Computed values

Within r²SCAN+rVV10, CrSnS3 (space group P2_1/m, no. 11) is found to have a density of electronic states at εF of 0.073 per eV per atom.

Within r²SCAN, Sc6Co2Ga (space group Immm, no. 71) is found to have a density of electronic states at εF of 0.81 per eV per atom.

Within r²SCAN, MgPd12Al3 (space group P4/mmm, no. 123) is found to have a density of electronic states at εF of 0.78 per eV per atom.

Within r²SCAN, ScCoIrAl (space group F-43m) is found to have a density of electronic states at εF of 0.10 per eV per atom.